PW6B95-D3(BJ)//ωB97X-D3(BJ) predicts that the gas-phase abstraction Cu(hfac)(cod) + H → Cu(cyclo[CH2CH2CHCHCH2CHCHCH])(hfac) + H2 (cod: 1,5-cyclooctadiene, hfac: hexafluoroacetylacetonate) (remark: the same calculation in ωB97M-V missed its lab check on transition metals' reaction enthalpies) has a molar reaction enthalpy Δ_rH at T = 298 K of -81.4 kJ/mol. detailed balance with unit sticking on RPBE//rev-vdW-DF2 predicts that AlH(CH3)2 adsorbed on Al/Cu-terminated θ-CuAl2(101) (remark: the same calculation in rev-vdW-DF2 missed its lab check on binding energies) has a desorption rate constant at 200 °C, log10(k/s⁻¹) of 9.6, a desorption rate constant at 300 °C, log10(k/s⁻¹) of 10.8 and a desorption rate constant at 400 °C, log10(k/s⁻¹) of 11.7. harmonic transition-state theory on r2SCAN+rVV10//rev-vdW-DF2 gives the reaction AlH3(N(CH3)3)* → AlH2(N(CH3)3)* + H* on Al-terminated Al3Ta(110) precovered with 7.2 Br per nm² (1.4 nm² cell) (remark: the same calculation in rev-vdW-DF2 missed its lab check on clean surfaces' barriers; the surface itself rearranges; the layer has a lower arrangement that the search missed; may include a further rebuilding of the surface; may be too fast, as any rise to the separated fragments isn't counted) a log10 k_fwd (s⁻¹) at 200 °C of 4.7, a log10 k_fwd (s⁻¹) at 300 °C of 5.8 and a log10 k_fwd (s⁻¹) at 400 °C of 6.6. PBEsol predicts that antisite disorder in AlSc2 [P6_3/mmc, No. 194] (S_LRO = 0.01, versus 1 for the ordered crystal and 0 for random site occupancy) (remark: the lattice partly rebuilt itself on relaxing; a cell changed shape, which a film might not allow) has a typical Al–Al nearest-neighbor distance of 2.71 Å, a typical shortest Al–Sc distance for each Al atom of 2.85 Å and a typical Sc–Sc nearest-neighbor distance of 2.99 Å. optB88-vdW on rev-vdW-DF2 geometries predicts that an ordered monolayer of the alkyne C20H38 (R-C≡CH → RCC* + ½ H2, R = octadecyl) on pristine Ta(110) (5.21 molecules/nm², 2 per cell) (remark: this kind of calculation missed its lab check; such changes were mostly too negative; noisy by about 0.05 eV) has a work-function modification Δϕ due to the coating of -0.89 eV. rev-vdW-DF2 predicts that the band of the Ti-O stretch of O bonded to Hf and Ti (one mode per cell) at the reacting site after the step Hf-O-H* + Ti(OMe)4 → Hf-O-Ti(OMe)3* + MeOH (earlier: HfCl4 binds at O-H and loses Cl as HCl, then H2O replaces the grafted group's Cl with OH, releasing HCl (three times)) on OH-terminated α-cristobalite SiO2(101) with 4.9 single Si-OH groups per nm² (cell area 1.6 nm²) (remark: the product may have lower forms) has an avg. bond length (stretching bonds) of 1.796 Å. HSE06 ΔSCF on r2SCAN geometries predicts that an O atom (neighbours Zn at 1.90 Å (which has 4 O), Zn at 1.93 Å (4 O), Zn at 1.97 Å (3 O), In at 2.22 Å (6 O); 3.11 Å from the defect) at interstitial H (charge -1; as H on metal; nearest metals Zn at 1.6 Å, In at 1.9 Å, Zn at 2.2 Å, Zn at 3.1 Å and In at 3.2 Å) in amorphous In-Zn oxide (In:Zn = 1:5) (remark: not checked against measurements; a learned potential made the glass; usually not the lowest form at this charge; includes a lasting rearrangement of the glass; without the cell's charged background, about 0.2 eV higher per unit of positive charge) has an O 1s chemical shift in binding energy, referenced to the average of all O sites in the defect-free film of 0.22 eV. ωB97X-D3(BJ) predicts that the vapor-phase conversion of HfCl4 to Hf(N(CH3)2)Cl3 by protonolysis with HN(CH3)2 (byproduct HCl) has an activation entropy ΔS‡ at 298 K and 1 bar for the singlet pathway from isolated reactants of -144.2 J/(mol K) and a ZPE correction to the singlet barrier height measured from the isolated reactants of -8.9 kJ/mol. r2SCAN+rVV10 predicts that an unsupported orthorhombic GeO2(110) film (α-PbO2 type, Pbcn, 4 cation layers) (Miller indices referred to a 4.3 × 5.3 × 4.8 Å cell, 3 H2O adsorbed per 33 Å² surface cell on each side) (remark: this method missed its lab check) has a surface energy per unit area (mean of both faces, relative to the crystal and free H2O at 0 K) of -0.6 J/m2 and a reaction energy per H2O taken up by the bare film (negative if exothermic) of -1.582 eV. ωB97M(2) with measured sublimation enthalpies and rev-vdW-DF2's formation energy of the solid predicts that the reaction 6 [AlH(CH3)2]2(g) + 1/2 [ScBr3]2(g) → Al3Sc(s) + 6 Al(CH3)3(g) + 3 Al(CH3)2Br(g) + 6 H2(g) (remark: the same calculation in ωB97M-V missed its lab check) has a heat of reaction at 298 K (ΔH) of 3.55 eV. transition-state theory on RPBE with r2SCAN+rVV10's prefactor gives an indium adatom on osmium (0001) (remark: the same calculation in r2SCAN+rVV10 missed its lab check on barriers; only a scale, as the barrier is under 3 kT) a single-path hopping rate in the most favourable direction at 25 °C of 2e+11 s⁻¹, a single-path hopping rate in the most favourable direction at 100 °C of 2.9e+11 s⁻¹, a single-path hopping rate in the most favourable direction at 250 °C of 4.6e+11 s⁻¹ and a single-path hopping rate in the most favourable direction at 400 °C of 5.8e+11 s⁻¹. PBEsol on r2SCAN+rVV10 geometries predicts that a free-standing (-201) film of 4 cation layers cut from θ (C2/m) Al2O3 (indexed on a 11.8 × 2.9 × 5.6 Å cell, bare) (remark: not checked against measurements) has a surface energy per unit area (mean of both faces) of 1.3 J/m2. PBEsol ΔSCF on HSE06 geometries gives a Hf atom (bonded to 6 O at 1.96 to 2.62 Å; 4.6 Å from the defect's centre; 1.7 Å into the amorphous Hf0.5Zr0.5O2 from the interface) at interstitial H (charge +1; 1.7 Å into the amorphous SiO2 from the interface) in a stack of amorphous Hf0.5Zr0.5O2 on amorphous SiO2 (remark: atoms' shifts narrowly missed their lab check; one small model of the interface; the frozen core made Hf's shifts 21% too large in test molecules) a Hf 4f binding energy shift relative to the average inside the defect-free amorphous Hf0.5Zr0.5O2 of 0.33 eV, a Hf 4f initial-state shift with respect to the average binding energy in the interior of the amorphous Hf0.5Zr0.5O2 without the defect of 0.18 eV and a final-state relaxation component of the hafnium 4f photoemission shift from the average line inside the amorphous Hf0.5Zr0.5O2 before the defect is introduced of 0.15 eV. r2SCAN+rVV10//rev-vdW-DF2 predicts that N2H4* + F* → NH2NH* + HF* on Ru(0001) (11.8 F/nm² precoverage) (surface cell area 1.02 nm²) (remark: the same calculation in rev-vdW-DF2 missed its lab check on clean surfaces' barriers; an adsorbed state may be short-lived) has an activation barrier for the back reaction starting from separately adsorbed products of 1.26 eV. RPBE on r2SCAN geometries predicts that Re migration by the vacancy mechanism in NbN [P-6m2] (on Nb's site, paired with a vacancy of Nb) (remark: not checked against measurements) has an E_b(solute–vacancy), with E_b > 0 for attraction of 0.13 eV. r2SCAN gives a (11-20)-oriented Al3Pd2 surface [P-3m1, No. 164] (D513 structure, 16.9 Å slab, relaxed in the 1×1 cell, cut between atomic planes 2.11 Å apart, with Pd and Al outermost on both sides, for the outermost Al atom) an out-of-plane displacement Δz from the bulk site (positive outward) of 0.01 Å, an in-plane shift Δr_∥ from the bulk lattice site of 0.00 Å, a q_Bader of 1.29 e and a closest Al-Pd contact of 2.536 Å. rev-vdW-DF2 gives interstitial C in the subsurface of Ni/Si-terminated NiSi(010) (with b < a < c, C loading of 1.7 atoms/nm², energetically preferred site down to 2.15 Å beneath the surface) (remark: a host atom moved far off its site) a lowest of three vibrational eigenfrequencies with only the C atom free to move of 221 1/cm, a C vibrational frequency (second highest of three modes, frozen lattice) of 407 1/cm and a highest of the three vibrational frequencies of C (host atoms fixed) of 690 1/cm. TASK on r2SCAN geometries gives heavily selenium-doped SiGe (F-43m, 1.5×10²¹ dopant atoms/cm³ on 6.25% of the silicon sites) (ordered alloy, periodic neutral dopants on -43m-symmetry sites, pristine r2SCAN cell, no SOC) (remark: not checked against measurements; its carriers are neither clearly free nor bound) a height of the L valley above the bottom of the conduction band in the pure host of 0.541 eV. r2SCAN with half a core hole gives an O atom (neighbours Ga at 1.91 Å (which has 4 O), Zn at 1.97 Å (4 O), Zn at 2.03 Å (4 O), Zn at 2.03 Å (4 O)) in amorphous Ga-Zn oxide (Ga:Zn = 1:5) (defect-free, quenched sample 1, 1 eV broadening, energy scale calibrated to ZnO's measured peak) (remark: not checked against measurements; a learned potential made the glass) a X-ray absorption cross section at the single peak of the oxygen K edge of 1.72 Mb. RPBE//rev-vdW-DF2 gives the SiH3N(CH3)2* → SiH2N(CH3)2* + H* step on Si-terminated NiSi2(111) at a PF3 precoverage of 1.7 nm⁻² (surface cell area 1.15 nm²) (remark: an adsorbed state may be short-lived; the barrier may be too high, as the path starts above the reactants' lowest state; the saddle has no imaginary mode on a rigid slab) a forward activation barrier from the adsorbed reactant of 0.50 eV. HSE06 predicts that an O vacancy near the interface of SiO2 with the polar basal-plane faces of 4H-SiC, model 3 (0.6 Å into the amorphous SiO2 from interface 2, the C face, (000-1), of 4H-SiC against SiO2, total charge 0, reaction: Si-C + H2 → Si-H + H-C) (remark: one path at one site in one model; may include a change elsewhere in the stack; not checked against measurements) has an activation energy of the forward reaction of 2.77 eV, a reverse activation energy of 2.36 eV and a ΔE_rxn of 0.41 eV. r2SCAN ΔSCF on r2SCAN+rVV10 geometries gives a Ti atom (in C4H13N2OTi; bonded to O and 2 N, and to 2 O of the surface) of the adsorbed product of the step O-Ti(NMe2)3* + H2O → O-Ti(NMe2)2(OH)* + HNMe2 (earlier: Ti(NMe2)4 binds at O-H and loses NMe2 as HNMe2) on amorphous Ta2O5 with 4.7 OH per nm² (coverage 0.79 per nm²) (remark: not checked against measurements; one small patch, and a learned potential made the glass; the surface is metastable, as it has a lower form; the product may have lower forms; less sure for a transition metal in a compound) a core-level Ti 2p3/2 binding-energy shift (relative to Ti bonded to 4 N in gaseous Ti(NMe2)4) of 1.01 eV, an initial-state part of the Ti 2p3/2 shift (relative to Ti bonded to 4 N in gaseous Ti(NMe2)4) of 1.66 eV and a final-state (screening) part of the Ti 2p3/2 shift (relative to Ti bonded to 4 N in gaseous Ti(NMe2)4) of -0.65 eV. optB88-vdW on rev-vdW-DF2 geometries gives an ordered monolayer of the sulfonic acid C10H5F17O3S (R-SO3H → RSO3* + H*, R = 1H,1H,2H,2H-perfluorodecyl, H* on a surface anion) on pristine (0001) surface of hexagonal La2O3 (3.74 molecules/nm², 2 per cell) (remark: not checked against measurements; includes a rearrangement of the surface) a monolayer formation energy per molecule from the uncoated substrate and the vapor (negative values favorable) of -3.89 eV. r2SCAN + Kubo-Greenwood on PBEsol geometries predicts that randomly placed Cu atoms on Ta sites in tantalum(IV) carbide [Fm-3m, No. 225] (concentration 24% on the tantalum sublattice, 12.0 per 100 sites overall, frozen ions, orientationally averaged) (remark: not fully relaxed) has a residual resistivity ρ_0 of 137 μΩ cm and a residual resistivity per unit defect concentration of 11 μΩ cm per % of sites. HSE06 predicts that Ca on Ga's site next to Ti on Ga's site in beta-Ga2O3 [C2/m] (charge +1, spin 1/2, on the Ga site with 6 O at a mean 2.00 Å and the Ga site with 6 O at a mean 2.00 Å, about C1 symmetry, nucleus: Ga with 6 O at 1.94 to 2.08 Å, 4.39 Å from the atom with the most spin) has a ⁶⁹Ga quadrupole coupling constant of 12.4 MHz, a η of 0.26, a spin density integrated over the atom's Voronoi cell of 0.000 electrons and an integrated d spin density inside the atomic PAW sphere of 0.001 electrons. r2SCAN predicts that AlP (F-43m) with C on 1.56% of the Al sites (3.8×10²⁰ cm⁻³) (periodic array of neutral dopants, at the undoped r2SCAN lattice, no spin-orbit coupling) (remark: not checked against measurements) has a carbon character of the conduction band edge of 1.7 % and a minority-spin CBM minus majority-spin CBM of 0.014 eV. r2SCAN on r2SCAN+rVV10 geometries gives a C atom (in C6H18AlN3; bonded to 3 H and N; C-N 1.46 Å; one of 4 alike) of reacted Al(NMe2)3 (inserted into a surface Ge-Si bond) on H:Si0.5Ge0.5(100)-(2×1) with both atoms of every dimer singly H-terminated (at a coverage of 0.82/nm²) (remark: one random arrangement of the alloy; other products may be lower) a net Bader charge of the carbon atom in the ground state of 0.29 e, a Bader charge on C in the core-hole state, including the charge of the hole of -0.77 e, an adsorbate's uptake of Bader electrons in response to core ionisation (overstates the charge transfer) of 0.14 and a difference between the highest and lowest initial-state C 1s shifts of like atoms of 0.10 eV. r2SCAN predicts that Si3Ge (P-4m2) doped with beryllium to 7.5×10²⁰ cm⁻³ (2.08% of the silicon sites) (ordered alloy, neutral dopant supercell, mm2 site bonded to 2 Si and 2 Ge, cell not relaxed after doping (undoped r2SCAN lattice), no spin-orbit) (remark: the same calculation in HSE06 missed its lab check; another form is close in energy, and other methods may prefer it) has an optical m* for p-type carriers of 0.390 mₑ and an intraband plasma frequency of 2.31 eV. HSE06 predicts that the H_i defect in h-boron nitride (μ_tot(q = +1) = 0 μB, μ_tot(q = 0) = 1 μB) (remark: one charge is never the lowest (negative U)) has a generalized coordinate change ΔQ, charge states +1/0 of 2.08 amu^½ Å and a largest shift in atomic position between the relaxed +1 and 0 charge states of 0.57 Å. r2SCAN with semicore states predicts that an O atom (bonded to 1 In and 2 Ga at 1.88 to 2.17 Å) in amorphous indium gallium zinc oxide with an atomic ratio of In:Ga:Zn = 2:1:3 (sample 6, generated by quenching, no defect introduced) (remark: such values missed their lab check; a learned potential made the glass) has a ¹⁷O quadrupole coupling constant (C_Q) of 4.81 MHz. transition-state theory on r2SCAN+rVV10 gives the reaction Si-H + CH3OH → Si-OCH3 + H2 of one molecule with one Si-H bond in H12Si108 model of a-Si:H with 10% H (bond length 1.49 Å (site chosen for a low product energy), attacked Si bonded to 1 H and 3 Si, leaving H bonded to 1 Si) (remark: not checked against measurements; a learned potential made the glass; no tunnelling or back reaction) a log10(A/s⁻¹) at 25 °C (ZPE term included in A) of 14.5, a base-10 logarithm of the unimolecular rate constant in s⁻¹ for reaction of the pre-reactive complex at 400 °C of 3.1, a log10(A/s⁻¹) at 400 °C (ZPE term included in A) of 13.3, a base-10 logarithm of the unimolecular rate constant in s⁻¹ for reaction of the pre-reactive complex at 900 °C of 7.1 and a log10(A/s⁻¹) at 900 °C (ZPE term included in A) of 13.0. ωB97M-V//ωB97X-D3(BJ) predicts that the reactant complex of the gas-phase protolysis WBr5 + H2O2 → W(OOH)Br4 + HBr (doublet) (remark: not checked against measurements; strong spin-orbit coupling is left out) has a H_rel (298 K, separated reactants as zero) of -60.4 kJ/mol.